{"compound": "bare Mo(110) versus amorphous SiO2 with 4.1 OH per nm²", "system": "initial uptake of MoCl5 after the inhibitor 1,3-dimethylimidazol-2-ylidene (100 Pa; a layer with a one-molecule gap in each cell wherever it stays), precursor at 10 Pa", "method": "transition-state theory on rev-vdW-DF2//r²SCAN+rVV10 (no better than guessing on published processes)", "remark": "this method missed its lab check on sticking probabilities; first steps on ideal surfaces, not a film's selectivity; one patch of a glass that a learned potential made; the slab has a lower form; this approach missed its lab check on selectivity; uptake on Mo(110) may be too high; uptake on SiO2 may be too low", "log10 of the Mo(110)/SiO2 uptake rate ratio at 250 °C": 2.0, "log10 of the Mo(110)/SiO2 uptake rate ratio at 400 °C": 2.5, "log10 of the Mo(110)/SiO2 uptake rate ratio at 550 °C": 2.8}